Crystal & Space group & Theory & Result \\
\hline
Y$_2$AgZn$_3$ & Fmmm, No. 69 & r2SCAN meta-GGA & electron occupation of the 4d subshell per yttrium atom 2.5; occupied Y 4d band centre relative to E$_F$ -1.91 eV; electron occupation of the 4d subshell per silver atom 9.7; occupied Ag 4d band centre relative to E$_F$ -5.20 eV; electron occupation of the 3d subshell per zinc atom 9.9; occupied Zn 3d band centre relative to E$_F$ -7.25 eV \\
Ba2Pd6GaSb & R-3m & r2SCAN meta-GGA & V$_{zz}$ at the Ba nucleus -5.40 ×10²¹ V/m²; (V$_{xx}$ − V$_{yy}$)/V$_{zz}$ at the Ba site 0.00; Ba quadrupolar coupling magnitude 30.8 MHz; highest nuclear quadrupole resonance frequency of barium 15.4 MHz; V$_{zz}$ at the Pd nucleus -10.5 ×10²¹ V/m²; (V$_{xx}$ − V$_{yy}$)/V$_{zz}$ at the Pd site 0.76 \\